Computed values

Q: What does isotropic Eliashberg theory in PBEsol give for N4Sc3Ta (Cmmm)?
A: The superconducting critical temperature Tc from the isotropic Eliashberg equations is 1.6 K.